At the PET-MAD-S 1.6 (machine-learned potential) level, ordered In₀.₇₅Ga₀.₂₅As [Amm2, #38] (+4.5% biaxial strain parallel to (001)) shows a mean atomic volume of 30 Å³/atom. At the HSE06+BSE level, In₂PbMgCl₆ [R-3, #148] shows a BSE refractive index at 589 nm of 2.282. According to PET-OMAD-S (machine-learned potential), SrLaNaSTe₂ [Cmcm, #63] has a formation energy per atom of -1.5 eV per atom. At the SevenNet-0 (machine-learned potential) level, Ti₄Ru [I4/m, #87] shows a Hill-averaged shear modulus GH of 24.12 GPa, a Hill Young's modulus EH of 68.20 GPa, a single-crystal elastic constant C11 of 155.8 GPa, a single-crystal elastic constant C12 of 106.8 GPa, a single-crystal elastic constant C13 of 124.4 GPa and a single-crystal elastic constant C33 of 172.2 GPa. According to AM05, Na2ScH5 [P4/mmm] has an average electron effective mass of 0.94 m_0. At the DFT-PBEsol level, Sr₃Al₃Si₂SbO₁₄ [P321, #150] shows a calculated energy gap of 4.1 eV. According to HISS, Sr₂S₃ [P-1, #2] has a calculated energy gap of 3.0 eV. According to HSE06+D3(BJ), Sb₆SeS₅ [P1, #1] (at a pressure of 0.5 GPa) has a calculated energy gap of 0.0 eV. According to PET-OMat-S+D3(BJ) (machine-learned potential), Mg₆S₅Te [C2, #5] has a lowest Γ-point phonon frequency excluding acoustic modes (imaginary reported as negative) of 71.83 1/cm. According to rVV10, WV₂SnS₈ [P2/m, #10] has a ⟨d⟩ from the W site to its 6 NNs of 2.462 Å. At the rVV10 level, C₁₂H₁₈As₂O₅ [P1, #1] (at a pressure of 1.5 GPa) shows a cell parameter a of 4.479 Å, a b-axis lattice constant of 5.572 Å, a cell length c of 13.69 Å, a crystal density of 2.016 g/cc, an avg. NN distance rNN of 1.120 Å and a mean distance between the As site and its first-shell neighbors of 1.679 Å. According to hybrid DFT (HSE06), EuI₃O₉ [P2₁/c, #14] has a maximum spin magnetic moment on a single atom of 5.963 μB.